We ran transition-state theory on HSE06-D3(BJ) on r²SCAN+rVV10 geometries on a single N2 molecule on freestanding graphene with a pore formed by removing two fused rings (ten carbons) and capping each of the 8 edge atoms with one H (remark: not checked against measurements; rough, by a factor of ten or more; no tunnelling) and found that its log₁₀ of the per-pore translocation rate in s⁻¹ from gas at 25 °C and 1 bar is -0.3 and its log₁₀ of the per-pore translocation rate in s⁻¹ from gas at 400 °C and 1 bar is 3.5.